Relaxed structures from a DFT study of W substituting for Al at the coincidence interface of NiAl(110) with N-terminated wurtzite AlN(000-1)

They can include metastable forms and reference structures, such as a clean host or a free molecule. Learned potentials proposed many of the starting structures, and made any amorphous part.

A periodic cell (Al97N44Ni54W), relaxed in r2SCAN with the first 38 atoms held:
196
Lattice="0 8.0993 0 -11.4542 0 0 0.2327 -0.3445 24.4566" pbc="T T T"
N -10.831 3.317 20.547
N -6.683 7.758 20.545
N -9.78 0.406 20.621
N -1.451 1.138 20.65
N -4.585 1.871 20.622
N -7.696 2.583 20.568
N -2.509 4.079 20.589
N -5.62 4.825 20.615
N -8.712 5.543 20.612
N -0.382 6.274 20.596
N -3.549 7.023 20.559
Al -2.155 5.847 21.09
Al -3.206 0.655 21.216
Al -6.334 1.389 21.159
Al -9.443 2.183 21.192
Al -1.115 2.923 21.241
Al -10.458 5.036 21.162
Al -5.301 6.611 21.161
Al -0.059 -0.08 21.291
Al -4.247 3.633 21.283
Al -7.349 4.309 21.256
Al -8.4 7.311 21.261
Ni -6.362 7.704 23.45
Ni -9.267 3.592 23.529
Ni -3.523 7.71 23.565
Al -10.706 1.596 23.739
Al -7.821 1.606 23.709
Al -4.938 1.633 23.685
Al -2.098 1.623 23.724
Ni -6.432 3.643 23.675
Ni -0.684 3.629 23.657
Ni -3.584 3.658 23.727
Al -7.819 5.661 23.746
Ni -9.199 7.661 23.707
Ni -0.631 7.693 23.741
Al -10.674 5.668 23.791
Al -4.978 5.652 23.759
Al -2.094 5.662 23.805
Al -10.909 3.971 1.222
Al -8.073 3.971 1.226
Al -8.019 8.027 1.225
Al -5.203 8.04 1.184
Al -2.355 8.035 1.235
Ni -9.477 1.927 1.268
Ni -0.91 1.948 1.296
Ni -6.618 1.975 1.266
Ni -3.773 1.978 1.296
Al -5.207 3.984 1.266
Al -2.33 3.985 1.256
Ni -9.459 6.001 1.325
Ni -6.631 5.991 1.333
Ni -3.788 6.013 1.3
Ni -0.887 6.006 1.3
Al -10.906 8.024 1.27
Al -8.053 1.948 3.272
Al -10.937 1.953 3.278
Al -5.178 1.952 3.274
Al -2.332 1.953 3.297
Ni -9.498 3.972 3.258
Ni -6.622 3.981 3.302
Ni -3.751 3.978 3.315
Ni -0.905 3.975 3.278
Al -10.928 5.998 3.314
Al -8.058 6.002 3.325
Al -5.183 6.004 3.315
Al -2.328 6.003 3.313
Ni -9.486 8.027 3.294
Ni -6.604 8.029 3.253
Ni -3.76 8.029 3.261
Ni -0.919 8.026 3.287
Ni -9.526 1.943 5.246
Ni -6.582 1.944 5.235
Al -10.946 -0.074 5.305
Ni -3.741 1.956 5.31
Ni -0.922 1.954 5.319
Al -10.943 3.978 5.319
Al -8.071 3.975 5.282
Al -5.177 3.972 5.323
Ni -9.525 6.004 5.344
Ni -6.6 5.975 5.331
Ni -3.741 5.986 5.338
Al -8.042 8.013 5.286
Al -5.166 8.016 5.303
Al -2.331 8.022 5.344
Al -2.318 3.978 5.358
Ni -0.907 6.009 5.359
Al -8.034 1.942 7.164
Ni -9.537 -0.076 7.286
Ni -6.582 -0.103 7.298
Al -10.957 1.987 7.333
Al -5.189 1.95 7.309
Ni -9.468 3.949 7.277
Ni -6.641 3.989 7.308
Al -8.065 6.004 7.317
Ni -3.75 -0.068 7.377
Ni -0.843 -0.08 7.403
Al -2.345 1.941 7.4
Ni -3.785 3.974 7.393
Ni -0.923 3.964 7.412
Al -10.913 5.932 7.436
Al -5.181 6.007 7.369
Al -2.324 5.993 7.409
Ni -9.399 1.896 9.1
Al -8.011 0.038 9.236
Ni -6.722 2.056 9.182
Al -2.28 -0.098 9.375
Al -5.253 -0.037 9.368
Ni -10.791 3.907 9.405
Al -2.392 3.935 9.408
Al -8.215 3.977 9.38
Al -5.318 4.03 9.363
Ni -9.411 6.102 9.442
Ni -6.698 6.083 9.388
W -10.836 -0.069 9.483
Ni -0.866 1.895 9.451
Ni -3.916 1.961 9.454
Ni -0.842 5.909 9.517
Ni -3.782 6.016 9.475
Ni -3.69 -0.075 11.224
Al -10.289 2.2 11.202
Ni -0.739 -0.123 11.35
Al -5.769 1.966 11.287
Ni -0.932 3.612 11.262
Ni -4.01 3.851 11.316
Ni -6.851 4.365 11.277
Al -10.736 5.391 11.292
Al -8.083 6.525 11.315
Al -2.29 5.863 11.417
Al -5.222 6.12 11.359
Al -2.504 1.915 11.487
N -9.541 2.166 12.984
N -8.359 7.262 13.043
N -3.16 0.77 13.101
N -6.266 1.461 13.063
N -0.107 -0.042 13.206
N -1.179 2.914 13.18
N -7.37 4.381 13.191
N -10.498 5.176 13.171
N -5.274 6.582 13.206
N -4.225 3.663 13.285
N -2.164 5.879 13.298
Al -9.789 0.382 13.604
Al -7.743 2.618 13.584
Al -10.869 3.387 13.695
Al -3.531 7.09 13.747
Al -6.64 7.801 13.666
Al -1.404 1.149 13.806
Al -4.559 1.919 13.783
Al -2.508 4.117 13.796
Al -5.63 4.803 13.774
Al -8.734 5.537 13.771
Al -0.422 6.335 13.801
N -9.771 0.388 15.543
N -7.715 2.591 15.542
N -10.822 3.346 15.602
N -8.742 5.551 15.642
N -6.669 7.775 15.58
N -1.451 1.141 15.672
N -4.574 1.866 15.657
N -2.488 4.088 15.693
N -5.623 4.816 15.666
N -0.402 6.29 15.686
N -3.539 7.058 15.65
Al -0.05 -0.045 16.22
Al -6.338 1.426 16.185
Al -9.442 2.139 16.163
Al -1.111 2.903 16.233
Al -4.242 3.636 16.233
Al -7.369 4.343 16.192
Al -10.48 5.096 16.227
Al -2.159 5.853 16.234
Al -5.295 6.585 16.197
Al -8.408 7.318 16.188
Al -3.197 0.699 16.258
N -0.068 -0.02 18.121
N -3.199 0.723 18.143
N -6.33 1.446 18.087
N -9.448 2.164 18.07
N -1.119 2.913 18.12
N -4.254 3.653 18.126
N -7.371 4.375 18.098
N -10.478 5.116 18.12
N -2.16 5.87 18.134
N -5.299 6.601 18.097
N -8.421 7.333 18.088
Al -9.782 0.422 18.714
Al -1.447 1.163 18.736
Al -4.589 1.903 18.711
Al -7.71 2.623 18.671
Al -10.825 3.351 18.668
Al -2.506 4.097 18.693
Al -5.63 4.839 18.701
Al -8.729 5.573 18.7
Al -0.397 6.316 18.691
Al -3.553 7.057 18.671
Al -6.679 7.786 18.658

A periodic cell (Al97N44Ni54W), relaxed in r2SCAN with the first 38 atoms held:
196
Lattice="0 8.0993 0 -11.4542 0 0 0.2327 -0.3445 24.4566" pbc="T T T"
N -10.831 3.317 20.547
N -6.683 7.758 20.545
N -9.78 0.406 20.621
N -1.451 1.138 20.65
N -4.585 1.871 20.622
N -7.696 2.583 20.568
N -2.509 4.079 20.589
N -5.62 4.825 20.615
N -8.712 5.543 20.612
N -0.382 6.274 20.596
N -3.549 7.023 20.559
Al -2.155 5.847 21.09
Al -3.206 0.655 21.216
Al -6.334 1.389 21.159
Al -9.443 2.183 21.192
Al -1.115 2.923 21.241
Al -10.458 5.036 21.162
Al -5.301 6.611 21.161
Al -0.059 -0.08 21.291
Al -4.247 3.633 21.283
Al -7.349 4.309 21.256
Al -8.4 7.311 21.261
Ni -6.362 7.704 23.45
Ni -9.267 3.592 23.529
Ni -3.523 7.71 23.565
Al -10.706 1.596 23.739
Al -7.821 1.606 23.709
Al -4.938 1.633 23.685
Al -2.098 1.623 23.724
Ni -6.432 3.643 23.675
Ni -0.684 3.629 23.657
Ni -3.584 3.658 23.727
Al -7.819 5.661 23.746
Ni -9.199 7.661 23.707
Ni -0.631 7.693 23.741
Al -10.674 5.668 23.791
Al -4.978 5.652 23.759
Al -2.094 5.662 23.805
Al -10.91 3.972 1.222
Al -8.073 3.972 1.224
Al -8.019 8.031 1.22
Al -5.206 8.043 1.18
Al -2.359 8.038 1.233
Ni -9.477 1.929 1.267
Ni -0.914 1.95 1.293
Ni -6.616 1.978 1.268
Ni -3.779 1.979 1.295
Al -5.208 3.986 1.266
Al -2.334 3.986 1.256
Ni -9.458 6.005 1.319
Ni -6.63 5.991 1.327
Ni -3.793 6.015 1.296
Ni -0.891 6.01 1.298
Al -10.907 8.027 1.266
Ni -6.607 8.035 3.244
Al -10.935 1.955 3.276
Al -8.054 1.954 3.273
Al -5.183 1.959 3.282
Al -2.342 1.957 3.295
Ni -9.495 3.976 3.252
Ni -6.623 3.986 3.304
Ni -3.758 3.984 3.319
Ni -0.91 3.973 3.274
Al -10.928 6.001 3.305
Al -8.056 6.006 3.316
Al -5.19 6.008 3.315
Al -2.335 6.005 3.304
Ni -9.482 8.032 3.283
Ni -3.772 8.034 3.255
Ni -0.921 8.026 3.277
Ni -6.592 1.955 5.247
Al -10.939 -0.069 5.286
Al -2.349 -0.067 5.32
Ni -9.522 1.944 5.254
Ni -3.752 1.966 5.325
Ni -0.93 1.952 5.305
Al -10.941 3.984 5.297
Al -8.078 3.979 5.288
Al -5.189 3.979 5.335
Ni -9.511 6.014 5.329
Ni -6.615 5.978 5.327
Ni -3.745 5.992 5.333
Ni -0.916 6.02 5.34
Al -8.042 8.022 5.28
Al -5.18 8.023 5.302
Al -2.321 3.981 5.358
Al -8.045 1.952 7.176
Ni -9.52 -0.065 7.281
Ni -6.603 -0.092 7.302
Ni -0.883 -0.051 7.314
Al -10.973 1.992 7.307
Al -5.206 1.963 7.33
Ni -9.498 3.963 7.293
Ni -6.672 3.997 7.333
Al -8.073 6.016 7.319
Ni -3.76 -0.055 7.363
Al -2.337 1.956 7.408
Ni -3.782 3.973 7.396
Ni -0.888 3.998 7.391
Al -10.896 5.97 7.364
Al -5.199 6.007 7.351
Al -2.326 6.006 7.396
Ni -9.445 1.937 9.091
Al -8.051 0.054 9.248
Ni -6.773 2.077 9.216
Al -2.234 -0.082 9.325
Al -10.828 -0.059 9.366
Al -5.267 -0.03 9.371
Ni -10.825 3.947 9.427
Al -2.328 3.926 9.364
Al -8.257 4.004 9.41
Al -5.313 4.028 9.381
Ni -3.821 6.017 9.433
Ni -0.766 5.981 9.41
Ni -9.437 6.113 9.405
Ni -6.708 6.095 9.384
Ni -3.93 1.95 9.48
Ni -0.766 1.881 9.476
Al -10.279 2.298 11.192
Ni -3.605 7.926 11.195
Al -5.76 1.96 11.28
Ni -0.997 3.63 11.324
Ni -3.886 3.929 11.321
Ni -6.837 4.351 11.278
Al -10.763 5.43 11.309
Al -8.092 6.488 11.305
Ni -0.71 7.796 11.311
Al -2.485 1.843 11.42
W -2.221 5.868 11.393
Al -5.211 6.122 11.371
N -9.537 2.169 12.972
N -8.358 7.259 13.033
N -3.166 0.777 13.101
N -6.257 1.46 13.058
N -0.101 -0.043 13.184
N -1.146 2.909 13.226
N -7.36 4.379 13.188
N -10.473 5.167 13.193
N -5.293 6.575 13.226
N -4.223 3.665 13.284
N -2.157 5.875 13.34
Al -9.785 0.384 13.591
Al -7.735 2.617 13.577
Al -10.847 3.386 13.72
Al -3.568 7.116 13.747
Al -6.647 7.803 13.665
Al -1.398 1.137 13.796
Al -4.557 1.919 13.784
Al -2.503 4.073 13.809
Al -5.629 4.8 13.786
Al -8.718 5.538 13.778
Al -0.371 6.342 13.811
N -9.768 0.388 15.537
N -7.71 2.59 15.538
N -10.808 3.343 15.62
N -8.731 5.551 15.648
N -3.537 7.056 15.645
N -6.667 7.779 15.58
N -1.446 1.135 15.669
N -4.569 1.867 15.658
N -2.483 4.085 15.697
N -5.619 4.812 15.674
N -0.393 6.288 15.688
Al -0.045 -0.043 16.222
Al -6.334 1.426 16.186
Al -9.433 2.135 16.168
Al -1.102 2.897 16.234
Al -4.239 3.635 16.241
Al -7.364 4.339 16.198
Al -10.469 5.095 16.235
Al -2.154 5.853 16.234
Al -5.295 6.584 16.197
Al -8.404 7.32 16.19
Al -3.191 0.698 16.257
N -0.065 -0.02 18.121
N -3.197 0.722 18.141
N -6.327 1.446 18.087
N -9.442 2.161 18.073
N -1.117 2.911 18.12
N -4.25 3.652 18.13
N -7.368 4.374 18.102
N -10.474 5.116 18.124
N -2.158 5.87 18.132
N -5.297 6.601 18.096
N -8.418 7.333 18.089
Al -9.78 0.421 18.717
Al -1.445 1.162 18.738
Al -4.587 1.902 18.713
Al -7.707 2.621 18.675
Al -10.821 3.349 18.669
Al -2.502 4.097 18.695
Al -5.628 4.839 18.703
Al -8.725 5.573 18.703
Al -0.394 6.316 18.692
Al -3.551 7.056 18.672
Al -6.677 7.787 18.659

A periodic cell (Al97N44Ni54W), relaxed in r2SCAN with the first 38 atoms held:
196
Lattice="0 8.0993 0 -11.4542 0 0 0.2327 -0.3445 24.4566" pbc="T T T"
N -10.831 3.317 20.547
N -6.683 7.758 20.545
N -9.78 0.406 20.621
N -1.451 1.138 20.65
N -4.585 1.871 20.622
N -7.696 2.583 20.568
N -2.509 4.079 20.589
N -5.62 4.825 20.615
N -8.712 5.543 20.612
N -0.382 6.274 20.596
N -3.549 7.023 20.559
Al -2.155 5.847 21.09
Al -3.206 0.655 21.216
Al -6.334 1.389 21.159
Al -9.443 2.183 21.192
Al -1.115 2.923 21.241
Al -10.458 5.036 21.162
Al -5.301 6.611 21.161
Al -0.059 -0.08 21.291
Al -4.247 3.633 21.283
Al -7.349 4.309 21.256
Al -8.4 7.311 21.261
Ni -6.362 7.704 23.45
Ni -9.267 3.592 23.529
Ni -3.523 7.71 23.565
Al -10.706 1.596 23.739
Al -7.821 1.606 23.709
Al -4.938 1.633 23.685
Al -2.098 1.623 23.724
Ni -6.432 3.643 23.675
Ni -0.684 3.629 23.657
Ni -3.584 3.658 23.727
Al -7.819 5.661 23.746
Ni -9.199 7.661 23.707
Ni -0.631 7.693 23.741
Al -10.674 5.668 23.791
Al -4.978 5.652 23.759
Al -2.094 5.662 23.805
Al -10.913 3.969 1.225
Al -8.077 3.969 1.226
Al -8.023 8.026 1.222
Al -5.208 8.039 1.178
Al -2.36 8.034 1.232
Ni -9.48 1.926 1.271
Ni -0.913 1.945 1.298
Ni -6.623 1.973 1.262
Ni -3.778 1.976 1.291
Al -5.211 3.983 1.264
Al -2.334 3.983 1.256
Ni -9.462 6.002 1.32
Ni -6.634 5.988 1.332
Ni -3.793 6.01 1.3
Ni -0.891 6.005 1.296
Al -10.909 8.023 1.267
Ni -6.611 8.027 3.242
Al -10.94 1.95 3.282
Al -8.064 1.947 3.276
Al -5.184 1.95 3.266
Al -2.34 1.95 3.294
Ni -9.503 3.972 3.26
Ni -6.627 3.977 3.303
Ni -3.76 3.975 3.315
Ni -0.913 3.968 3.277
Al -10.936 5.993 3.308
Al -8.061 5.998 3.322
Al -5.193 6 3.318
Al -2.339 5.997 3.309
Ni -9.493 8.024 3.287
Ni -3.772 8.024 3.251
Ni -0.924 8.02 3.278
Ni -6.581 1.94 5.223
Ni -9.541 1.934 5.268
Ni -0.934 1.945 5.323
Ni -3.759 1.952 5.3
Al -10.953 3.973 5.316
Al -8.082 3.97 5.288
Al -5.19 3.97 5.335
Ni -9.532 6.001 5.331
Ni -6.614 5.968 5.338
Ni -3.753 5.981 5.345
Ni -0.923 6.009 5.345
Al -10.955 8.017 5.296
Al -8.047 8.007 5.272
Al -5.179 8.008 5.303
Al -2.357 8.017 5.321
Al -2.333 3.974 5.357
Al -8.018 1.934 7.14
Ni -9.521 -0.082 7.263
Ni -0.91 -0.064 7.326
Al -5.209 1.943 7.3
Ni -9.489 3.94 7.297
Ni -6.669 3.991 7.336
Al -8.097 5.993 7.318
Ni -6.607 7.976 7.298
Ni -3.76 -0.089 7.386
Al -2.382 1.937 7.374
Al -10.961 1.973 7.352
Ni -0.937 3.947 7.401
Ni -3.79 3.979 7.415
Al -10.938 5.939 7.399
Al -5.195 5.992 7.376
Al -2.317 5.982 7.412
Ni -9.328 1.913 9.125
Al -8.054 -0.006 9.234
Ni -6.735 2.025 9.188
Al -10.846 -0.062 9.315
Al -5.282 -0.072 9.363
Ni -3.945 1.935 9.419
Ni -0.961 1.877 9.388
Ni -10.839 3.815 9.393
Al -2.351 3.924 9.43
Al -8.24 3.991 9.418
Al -5.329 4.019 9.377
Ni -9.489 6.077 9.416
Ni -6.748 6.059 9.383
Al -2.236 7.961 9.392
Ni -0.772 5.923 9.519
Ni -3.754 5.991 9.466
W -10.43 2.09 11.143
Ni -3.722 -0.127 11.18
Ni -0.536 0.24 11.312
Al -5.741 1.936 11.281
Ni -0.929 3.448 11.338
Ni -3.992 3.838 11.312
Ni -6.839 4.343 11.292
Al -10.696 5.23 11.29
Al -5.228 6.096 11.35
Al -8.111 6.471 11.308
Al -2.585 1.84 11.434
Al -2.265 5.884 11.393
N -9.514 2.149 12.962
N -8.348 7.249 13.039
N -3.166 0.771 13.094
N -6.251 1.453 13.063
N -0.093 -0.031 13.21
N -7.361 4.37 13.202
N -10.481 5.178 13.179
N -5.268 6.573 13.202
N -1.156 2.946 13.278
N -4.215 3.667 13.289
N -2.149 5.891 13.27
Al -9.774 0.348 13.623
Al -7.704 2.609 13.598
Al -10.86 3.406 13.721
Al -3.524 7.093 13.734
Al -6.628 7.792 13.66
Al -1.406 1.157 13.795
Al -4.546 1.922 13.787
Al -2.504 4.136 13.803
Al -5.619 4.802 13.779
Al -8.718 5.533 13.78
Al -0.413 6.343 13.787
N -9.755 0.388 15.549
N -7.703 2.587 15.546
N -10.796 3.345 15.617
N -8.731 5.552 15.648
N -3.53 7.059 15.642
N -6.658 7.775 15.577
N -1.446 1.14 15.67
N -4.565 1.869 15.661
N -2.484 4.1 15.701
N -5.615 4.817 15.669
N -0.392 6.293 15.676
Al -0.046 -0.042 16.216
Al -6.325 1.422 16.189
Al -9.426 2.137 16.175
Al -1.104 2.905 16.223
Al -4.234 3.639 16.238
Al -7.359 4.342 16.197
Al -10.47 5.102 16.233
Al -2.151 5.86 16.236
Al -5.284 6.585 16.195
Al -8.393 7.317 16.195
Al -3.188 0.699 16.256
N -0.062 -0.018 18.119
N -3.195 0.723 18.142
N -6.324 1.445 18.089
N -9.44 2.163 18.077
N -1.114 2.914 18.115
N -4.249 3.654 18.129
N -7.366 4.375 18.101
N -10.474 5.119 18.122
N -2.154 5.874 18.136
N -5.293 6.602 18.096
N -8.414 7.333 18.091
Al -9.778 0.421 18.716
Al -1.443 1.165 18.734
Al -4.584 1.903 18.712
Al -7.704 2.622 18.675
Al -10.821 3.352 18.668
Al -2.5 4.099 18.692
Al -5.625 4.84 18.703
Al -8.724 5.573 18.702
Al -0.393 6.319 18.693
Al -3.548 7.058 18.673
Al -6.673 7.786 18.66

A slab (Al97N44Ni54W, net moment 6.8 μB), relaxed in r2SCAN with the first 38 atoms held:
196
Lattice="0 8.0993 0 -11.4542 0 0 0 0 35.66" pbc="T T F"
N -9.78 0.406 13.835
N -4.585 1.871 13.835
N -7.696 2.583 13.781
N -10.831 3.317 13.76
N -2.509 4.079 13.802
N -5.62 4.825 13.829
N -8.712 5.543 13.826
N -0.382 6.274 13.809
N -3.549 7.023 13.772
N -6.683 7.758 13.758
N -1.451 1.138 13.863
Al -2.155 5.847 14.304
Al -3.206 0.655 14.429
Al -6.334 1.389 14.372
Al -9.443 2.183 14.405
Al -10.458 5.036 14.375
Al -5.301 6.611 14.374
Al -1.115 2.923 14.454
Al -4.247 3.633 14.496
Al -7.349 4.309 14.469
Al -8.4 7.311 14.474
Al -0.059 8.02 14.504
Ni -9.267 3.592 16.743
Ni -6.362 7.704 16.664
Ni -3.523 7.71 16.779
Al -7.821 1.606 16.923
Al -4.938 1.633 16.898
Al -2.098 1.623 16.938
Ni -6.432 3.643 16.889
Ni -0.684 3.629 16.87
Ni -3.584 3.658 16.941
Ni -9.199 7.661 16.92
Al -10.706 1.596 16.952
Al -10.674 5.668 17.004
Al -7.819 5.661 16.959
Al -4.978 5.652 16.973
Al -2.094 5.662 17.019
Ni -0.631 7.693 16.954
N -6.326 1.444 6.546
N -4.243 3.665 6.541
N -10.491 5.133 6.515
N -0.078 8.073 6.5
N -3.202 0.723 6.624
N -9.449 2.194 6.629
N -1.124 2.918 6.631
N -7.367 4.394 6.619
N -2.156 5.873 6.639
N -5.283 6.605 6.552
N -8.406 7.347 6.626
Al -9.85 0.407 6.948
Al -1.403 1.105 6.947
Al -4.621 1.936 6.921
Al -5.57 4.859 6.919
Al -0.35 6.331 6.904
Al -6.606 7.797 6.928
Al -7.655 2.588 6.962
Al -10.818 3.434 6.965
Al -2.547 4.087 6.974
Al -8.801 5.559 6.952
Al -3.588 7.039 6.977
N -9.772 0.4 8.892
N -1.465 1.147 8.892
N -4.56 1.859 8.894
N -7.714 2.622 8.901
N -10.828 3.327 8.91
N -2.482 4.087 8.912
N -5.63 4.804 8.892
N -8.729 5.556 8.896
N -0.418 6.29 8.902
N -3.518 7.028 8.92
N -6.675 7.759 8.904
Al -3.197 0.696 9.441
Al -6.317 1.422 9.38
Al -9.447 2.153 9.433
Al -1.122 2.892 9.439
Al -4.247 3.627 9.395
Al -7.361 4.376 9.434
Al -10.489 5.109 9.389
Al -2.142 5.844 9.442
Al -5.292 6.57 9.381
Al -8.406 7.315 9.431
Al -0.08 8.052 9.394
N -6.322 1.446 11.326
N -9.449 2.172 11.346
N -4.25 3.654 11.337
N -10.48 5.123 11.338
N -5.29 6.594 11.326
N -8.425 7.333 11.349
N -0.082 8.081 11.344
N -3.198 0.718 11.366
N -1.13 2.911 11.353
N -7.366 4.388 11.355
N -2.156 5.861 11.37
Al -6.671 7.783 11.837
Al -9.792 0.42 11.903
Al -1.453 1.158 11.92
Al -4.584 1.901 11.886
Al -7.701 2.623 11.862
Al -10.831 3.36 11.855
Al -2.51 4.093 11.883
Al -5.62 4.838 11.889
Al -8.735 5.574 11.894
Al -0.396 6.315 11.871
Al -3.549 7.052 11.851
Ni -9.236 1.586 18.942
Ni -6.387 1.628 18.948
Al -10.668 3.629 18.894
Al -7.837 3.628 18.895
Al -4.982 3.641 18.934
Al -2.099 3.642 18.926
Al -10.666 7.683 18.94
Al -7.788 7.686 18.891
Al -4.979 7.697 18.852
Al -2.123 7.694 18.908
Ni -3.553 1.631 18.975
Ni -0.673 1.607 18.97
Ni -6.402 5.649 19.007
Ni -9.219 5.659 18.997
Ni -3.562 5.671 18.977
Ni -0.652 5.668 18.979
Ni -9.241 3.631 20.935
Ni -0.66 3.637 20.935
Ni -6.389 7.685 20.93
Ni -3.554 7.69 20.922
Al -10.674 1.613 20.951
Al -7.815 1.61 20.96
Al -4.973 1.614 20.966
Al -2.108 1.613 20.963
Ni -6.4 3.639 20.985
Ni -3.542 3.641 20.978
Al -10.677 5.659 20.982
Al -7.824 5.659 21.007
Al -4.967 5.664 20.995
Al -2.1 5.667 20.979
Ni -9.23 7.685 20.971
Ni -0.668 7.693 20.955
Ni -0.659 1.597 22.945
Ni -9.243 1.595 22.969
Ni -6.389 1.622 22.981
Ni -3.549 1.611 22.97
Al -10.671 3.637 22.964
Al -7.845 3.635 23.004
Al -4.964 3.638 23.019
Al -2.084 3.639 22.981
Ni -6.394 5.642 23.022
Ni -9.265 5.672 23.039
Ni -3.532 5.656 23.005
Ni -0.653 5.678 23.005
Al -10.681 7.684 22.977
Al -7.805 7.685 23.001
Al -4.973 7.684 22.988
Al -2.112 7.683 22.979
Al -2.108 1.606 24.944
Al -10.68 1.63 24.971
Al -7.818 1.617 24.995
Al -4.976 1.633 25.029
Ni -9.272 3.639 25.049
Ni -0.638 3.611 24.981
Ni -6.441 3.656 25.045
Ni -3.471 3.653 25.048
Al -7.831 5.67 25.033
Al -4.967 5.67 25.04
Al -2.074 5.678 25.02
Ni -9.264 7.685 25.019
Ni -3.569 7.693 25.012
Ni -0.631 7.685 24.983
Al -10.698 5.627 25.078
Ni -6.395 7.696 25.061
Ni -9.304 1.615 26.919
Ni -0.672 1.575 26.879
Ni -6.447 1.681 27.032
Ni -3.471 1.653 26.991
Al -4.929 3.67 26.988
Ni -9.219 5.715 27.024
Ni -6.46 5.687 27.048
Ni -3.506 5.698 27.036
Al -2.095 7.717 26.981
Ni -10.725 3.679 27.133
W -1.961 3.674 27.102
Ni -0.642 5.767 27.09
Al -10.606 7.713 27.124
Al -5.035 7.732 27.122
Al -7.84 7.757 27.102
Al -7.948 3.576 27.156
Al -10.79 1.846 28.845
Ni -6.199 3.759 28.896
Ni -3.488 7.764 28.902
Ni -0.714 7.776 28.903
Al -4.931 1.68 29.034
Ni -3.487 3.714 28.968
Al -7.908 5.438 29.047
Al -10.644 5.593 29.042
Ni -0.819 3.764 29.145
Al -4.921 5.751 29.114
Al -2.107 1.639 29.172
Al -2.113 5.811 29.215
